[r2SCAN] 3C-silicon carbide (F-43m), B substituting for Si complexed with O substituting for C, 3C polytype, charge +1, C3v symmetry, atom: the defect's B, with 3 C as neighbours: Einstein wavenumber ν̃_E in the stiffest direction with the remaining atoms held fixed = 753 cm-1, middle principal Einstein frequency of the atom with the rest of the lattice held fixed = 752 cm-1, Einstein wavenumber along the softest principal axis (all other atoms fixed) = 620 cm-1
[r2SCAN] hafnium carbide (Fm-3m), Cr diffusion via vacancies, at a Hf lattice site with a paired Hf vacancy, rich limits bounded by the pure elements or by spontaneously forming vacancies, no competing compounds included (remark: this method missed its lab check; a lower path may be missing; diffusion in real samples may be far faster): activation energy for diffusion including vacancy formation in the hafnium-rich limit = 12.39 eV, activation energy for diffusion including vacancy formation in the carbon-rich limit = 10.95 eV
[ωB97M-V//ωB97X-D3(BJ)] the gas-phase dissociative ionization e⁻ + MoCl5(py) → MoCl4(py) + Cl⁺ + 2 e⁻, py: pyridine (remark: not checked against measurements): thermochemical onset at 0 K = 14.63 eV
[DD-RSH-CAM] ferroelectric LiTaO3 (R3c), Nb on Li's site: free-to-bound emission linewidth at 300 K (hole capture in charge state +3) = 0.78 eV
[HSE06 ΔSCF on r2SCAN+rVV10 geometries] fluorinated monoclinic HfO2(001), with 7.6 bridging F per nm², surface Hf atom (bonded to 4 O and 2 F, and to F of the adsorbate; 0.9 Å below the adsorbate-free surface's top heavy atom) beside intact adsorbed SiF4, coverage 0.95 per nm² (remark: its lab check passed, but had no case like this; one of several forms of this termination; the surface is metastable, as it has a lower form; its calibration, in a metal, may not carry over; at best metastable, as a reacted form is lower; less sure for a transition metal in a compound): Hf 4f7/2 core ionization energy (relative to the vacuum level of the surface with no adsorbate, calibrated using one experimental peak) = 23.01 eV
[r2SCAN+rVV10] fluorinated monoclinic ZrO2(-111), with 18.0 F per nm², etch step HF(g) → F (on 1 Zr) + H (on 1 O), with the surface's Zr-F and Zr-F formed, and O-Zr and Zr-F parted (HF splitting its H-F bond, starting over Zr and O), 1.33 nm² cell (remark: not checked against measurements; a higher saddle may lie on the way; the saddle covers only a later part of the step; the saddle covers only part of the step; the surface is metastable, as it has a lower form): back-reaction barrier = 0.24 eV
[r2SCAN ΔSCF on HSE06 geometries] amorphous Al2O3 film on amorphous InGaZn4O7, O atom (bonded to 1 Al at 1.72 Å and 2 Zn at 1.89 to 1.90 Å; bonded to the added Zn; 0.3 Å into the amorphous InGaZn4O7 from the interface) at Zn on Al's site (charge -1; 0.2 Å into the amorphous InGaZn4O7 from the interface) in a stack (remark: atoms' shifts narrowly missed their lab check; one small model of the interface): defect-induced shift in the O 1s binding energy of the same atom = -0.96 eV
[HISS] hydrogen interstitial defect in a-Sn-Zn-O, Sn/Zn = 1/2, N = 154 atoms, sample 1, E_F − E_CBM = 0, with respect to ½H2 (remark: a learned potential made the glass; the activation energy is too high, to judge by measurements on In-Ga-Zn oxides): ΔE_f(min) + ΔE_m(long-range) for charge state +1 = 0.71 eV